{"compound": "reaction SiHBr2* → SiHBr* + Br* on Si-terminated ZrSi2(021) (axes c < a < b)", "method": "rev-vdW-DF2", "stretched Br-Si bond length in the TS geometry (bond breaking) [Å]": 2.86, "magnitude of the TS imaginary frequency with the slab atoms held fixed [cm^-1]": 26, "Q_ads^TS (Bader, net) [e]": -0.81, "zero-point energy correction to the forward activation energy [eV]": -0.05}